Simulation summary

## α-cristobalite SiO₂(101) slab bearing 4.9 single silanols (≡Si-OH) per square nanometer of surface, band of the Si-O stretch of OH bonded to Ru and Si (one mode per cell) at the reacting site after the step O-H* + Ru(EtCp)(dmpd) → O-Ru(dmpd)* + EtCpH (dmpd = 2,4-dimethylpentadienyl), cell area 1.6 nm²
PBEsol results
remark: such values missed their lab check in r2SCAN+rVV10; the product may have lower forms
harmonic wavenumber: 848 cm-1

## a-InGaZnO₄ with 6.9 surface OH sites per nm², band of the bend of OH bonded to Ga and In (the lower in wavenumber of 2 such; one mode per cell) at the reacting site before the step O-H* + O-MoO2Cl* → (O)2MoO2* + HCl (earlier: MoO2Cl2 binds at O-H and loses Cl as HCl), cell area 1.2 nm²
rev-vdW-DF2 results
remark: such values missed their lab check in r2SCAN+rVV10; one small patch, and a learned potential made the glass
harmonic wavenumber: 667 cm-1

## dimerized Si(100)-(2×1) slab with one Si–OH and one Si–H bond per dimer (all Si–OH on the same side of the row), band of the antisymmetric Hf-Cl stretch of Cl bonded to Hf (one mode per cell) at the reacting site after the step O-H* + O-HfCl3* → (O)2HfCl2* + HCl (earlier: HfCl4 binds at O-H and loses Cl as HCl), cell area 1.2 nm²
rev-vdW-DF2 results
remark: the product may have lower forms
harmonic wavenumber: 378 cm-1

## β-Si3N4(0001) with 6.0 NH2 and 6.0 NH per nm², loss peak (mostly the antisymmetric N-H stretch of weakly hydrogen-bonded NH2 bonded to Si) in the infrared difference spectrum (after less before, reacting groups only, field normal to the surface, 20 cm-1 line width) of the step N-H* + SiHCl3 → N-SiHCl2* + HCl, 1.5 nm² cell
r²SCAN+rVV10 results
remark: such values missed their lab check in r2SCAN+rVV10; the product may have lower forms
harmonic wavenumber: 3601 cm-1

## monoclinic zirconium(IV) oxide (P2₁/c, No. 14), Si–Sr defect pair (SiZr–SrZr), charge -2, C1 symmetry, local vibrational mode: the highest of 3, mainly a stretch of O-Si
PBEsol at r²SCAN's lattice results
remark: its lab check passed, but had no case like this; the structure may be metastable in r2SCAN
harmonic wavenumber: 955 cm-1

## ZB gallium monoarsenide, Mg–S defect pair (MgGa–SAs), charge 0, C3v symmetry, local vibrational mode: the highest of 2, shared by the defect's Mg and S
PBEsol at r²SCAN's lattice results
harmonic wavenumber (64-site cell, one k-point): 322 cm-1

## wurtzite AlN (P63mc), B on Al's site next to a vacancy of N, charge -1, C1 symmetry, local vibrational mode: the only one, mostly of atoms other than the defect's B, in a phonon gap
r2SCAN results
remark: its lab check passed, but had no case like this
harmonic wavenumber: 596 cm-1
harmonic wavenumber (¹⁰B in place of ¹¹B at the defect's B): 599 cm-1

## hydroxylated monoclinic HfO2(-111), with 2.3 terminal OH and 2.3 bridging OH per nm², band of the bend of OH bonded to two Hf (the higher in wavenumber of 2 such; 2 modes per cell) at the reacting site before the step O-H* + MoF6 → O-MoF5* + HF, 1.3 nm² cell
PBEsol results
remark: such values missed their lab check in r2SCAN+rVV10; other bonds also changed, which the equation doesn't show
harmonic wavenumber (intensity-weighted mean): 1138 cm-1

## alpha-quartz germanium(IV) oxide (P3₁21, No. 152), Al–N defect pair (AlGe–NO), charge +1, C1 symmetry, local vibrational mode: the highest of 5 found about its light atoms, mainly a stretch of O-N
PBEsol at r²SCAN's lattice results
remark: its lab check passed, but had no case like this
harmonic wavenumber: 1186 cm-1

## bare Mo(110) surface, band of the rock of CH3 bonded to N (the 3rd highest in wavenumber of 4 such; one mode per cell) at the reacting site after the step SiMe3(NMe2) → SiMe3* + NMe2*, cell area 1.1 nm²
rev-vdW-DF2 results
remark: such values missed their lab check in r2SCAN+rVV10; the product may have lower forms
harmonic wavenumber: 1042 cm-1

## adsorbate-free AlAs(110), band of the C-C stretch of CH3 bonded to C (the lower in wavenumber of 2 such; one mode per cell) at the reacting site after the step AsH2C(CH3)3(g) → AsHC(CH3)3* + H* (at two bonded surface atoms (bare Al and bare As)), cell area 1.4 nm²
rev-vdW-DF2 results
remark: the product may have lower forms
harmonic wavenumber: 800 cm-1

## TiN(111), with a full layer of F in the places of the next N, band of the symmetric Ti-F stretch of F bonded to three Ti (mixed with the motion of the slab's own bonds; the lower in wavenumber of 2 such; 11 modes per cell), 0.9 nm² cell
rev-vdW-DF2 results
remark: such values missed their lab check in r2SCAN+rVV10; an idealized termination; less sure, as it couples to atoms that were held
harmonic wavenumber (intensity-weighted mean): 413 cm-1

## bare Ir(111) surface, band of the Ge-H stretch of GeH3 bonded to Ir (2 modes per cell) at the reacting site after the step GeH4 → GeH3* + H*, cell area 1.0 nm²
r²SCAN+rVV10 results
remark: such values missed their lab check in r2SCAN+rVV10; the product may have lower forms
harmonic wavenumber (intensity-weighted mean): 2083 cm-1
anharmonic wavenumber (Morse estimate): 2001 cm-1
harmonic wavenumber with D in place of H: 1481 cm-1

## zincblende cadmium(II) telluride (F4̄3m, No. 216), Na–H defect pair (Na_Cd–Hᵢ), charge 0, C3v symmetry, local vibrational mode: the 2nd highest of 4, a bend or wag of H across its bond to Te, 2-fold degenerate
r2SCAN results
harmonic wavenumber: 380 cm-1
harmonic wavenumber (64-site cell, one k-point): 384 cm-1
harmonic wavenumber (D in place of the defect's H): 272 cm-1

## 4H-carborundum (P6₃mc, No. 186), B–F defect pair (B_C–Fᵢ), 4H polytype, charge +1, Cs symmetry, local vibrational mode: the 2nd highest of 2, in a phonon gap
PBEsol at r²SCAN's lattice results
remark: its lab check passed, but had no case like this
harmonic wavenumber: 645 cm-1

## bare Ru(0001), band of the symmetric Ru-Si stretch of Si bonded to three Ru (one mode per cell) at the reacting site after the step SiH2* → SiH* + H* (earlier: SiH4 dissociates at its bond to H, then the fragment gives H to the face), 1.0 nm² cell
r²SCAN+rVV10 results
remark: such values missed their lab check in r2SCAN+rVV10; one H had left the Si atom beforehand, which the equation doesn't show; the product may have lower forms
harmonic wavenumber: 379 cm-1
harmonic wavenumber with D in place of H: 378 cm-1

## ZB indium monophosphide, P–P defect pair (PIn–PIn), charge +2, Cs symmetry, local vibrational mode: the 4th highest of 12 found about its light atoms, shared by the defect's P and P
r2SCAN results
remark: the defect has a further local mode, which wasn't calculated; further local modes may be missing; may depend on the cell's size and k-points
harmonic wavenumber: 376 cm-1

## zinc-blende ZnS (F-43m), vacancy of S next to interstitial H, charge -1, C2v symmetry, local vibrational mode: the 2nd highest of 3, a bend or wag of H across its bonds to Zn and Zn
PBEsol at r²SCAN's lattice results
remark: the cell may be too small
harmonic wavenumber (64-site cell, one k-point): 620 cm-1

## Si₀.₅Ge₀.₅(100) dimer row with OH on Si and H on Ge in every dimer, alternating side to side, band of the bend of OH bonded to Si (mixed with the Si-O stretch of OH bonded to Si; 2 modes per cell) at the reacting site after the step O-H* + HfCl4 → O-HfCl3* + HCl, cell area 1.2 nm²
PBEsol results
remark: one random arrangement of the alloy; the product may have lower forms
harmonic wavenumber (intensity-weighted mean): 770 cm-1

## alpha-tin(II) oxide (P4/nmm, No. 129), F–H defect pair (F_O–Hᵢ), charge +2, C1 symmetry, local vibrational mode: the 3rd highest of 3, a bend or wag of H across its bond to O
RPBE at r²SCAN's lattice results
harmonic wavenumber (72-site cell, one k-point): 769 cm-1

## zincblende gallium monophosphide, H–H defect pair (Hᵢ–Hᵢ), charge 0, D2d symmetry, local vibrational mode: the 3rd highest of 3, mainly a rattling of the whole H2 molecule
RPBE at r²SCAN's lattice results
harmonic wavenumber (64-site cell, one k-point): 665 cm-1

## 2H-WSe2 (P63/mmc), N on Se's site next to Ta on W's site, 2H polytype, at the measured lattice, charge 0, Cs symmetry, local vibrational mode: the 2nd highest of 4
PBEsol results
harmonic wavenumber: 583 cm-1

## fully H-covered Ge(111) surface (one terminal H per first-layer Ge), band of the Ge-H stretch of GeH bonded to three Ge (the lower in wavenumber of 2 such; 2 modes per cell) at the reacting site after the step Ge-H* + SiMe3(NMe2) → Ge-SiMe3* + HNMe2, cell area 1.2 nm²
r²SCAN+rVV10 results
remark: the product may have lower forms
harmonic wavenumber (intensity-weighted mean): 2028 cm-1
anharmonic wavenumber (Morse estimate): 1945 cm-1
harmonic wavenumber with D in place of H: 1443 cm-1

## hexagonal lanthanum sesquioxide, Ge–O defect pair (Ge_La–Oᵢ), charge -1, C1 but nearly Cs symmetry, local vibrational mode: the 3rd highest of 5, mostly of atoms other than the defect's O
PBEsol at r²SCAN's lattice results
remark: its lab check passed, but had no case like this; the structure may be metastable in r2SCAN; the structure changed as it relaxed
harmonic wavenumber: 622 cm-1

## bare Rh(111) surface, band of the symmetric Rh-N stretch of NH2 bonded to two Rh (2 modes per cell) at the reacting site after the step N2H4 → NH2* + NH2* (N2H4 dissociates at its N-N bond), cell area 1.0 nm²
rev-vdW-DF2 results
remark: such values missed their lab check in r2SCAN+rVV10; the product may have lower forms
harmonic wavenumber (intensity-weighted mean): 500 cm-1

## CuAu-I ordered InGaAs2 (P-4m2), Be on Ga's site, In and Ga in alternate (001) planes (the real alloy is mostly random), charge -1, D2d symmetry, local vibrational mode: the highest of 2, 2-fold degenerate
HSE06 at r²SCAN's lattice results
harmonic wavenumber (64-site cell, one k-point): 446 cm-1

## zircon (ZrSiO₄), P–vacancy defect pair (PSi–VZr), charge -1, C1 symmetry, local vibrational mode: the highest of 3 found about its light atoms, mainly a stretch of O-P
RPBE at r²SCAN's lattice results
remark: its lab check passed, but had no case like this
harmonic wavenumber: 1160 cm-1

## wurtzite gallium mononitride, Si–vacancy defect pair (SiGa–VGa), charge -2, C1 symmetry, local vibrational mode: the 2nd highest of 6 found about its light atoms, mostly of atoms other than the defect's Si
RPBE at r²SCAN's lattice results
remark: the defect has a further local mode, which wasn't calculated; may lie within the host's longitudinal optical band
harmonic wavenumber: 754 cm-1

## θ-aluminum(III) oxide, Ga–H defect pair (Ga_Al–Hᵢ), charge +1, C1 symmetry, local vibrational mode: the 2nd highest of 3, a bend or wag of H across its bonds to O and O
HSE06 at r²SCAN's lattice results
harmonic wavenumber (100-site cell, one k-point): 1433 cm-1

## cubic yttrium sesquioxide (Ia3̄, No. 206), Al–O defect pair (Al_Y–Oᵢ), charge +2, C1 symmetry, local vibrational mode: the 3rd highest of 3
HSE06 at r²SCAN's lattice results
remark: its lab check passed, but had no case like this; may lie within the host's longitudinal optical band
harmonic wavenumber: 653 cm-1